First-principles data

crystal	case	method	remark	wave number (harmonic) [cm⁻¹]
a-SiO<sub>2</sub> terminated by OH at an areal density of 4.1 nm⁻²	band of the C-C stretch of CH bonded to two C and Ru (the lower in wavenumber of 2 such; one mode per cell) at the reacting site before the step O-H* + O-Ru(C5H5)* → (O)2Ru* + CpH (earlier: RuCp2 binds at O-H and loses Cp as CpH), cell covering 1.5 square nanometres	PBEsol	such values missed their lab check in r2SCAN+rVV10; one small patch, and a learned potential made the glass	1107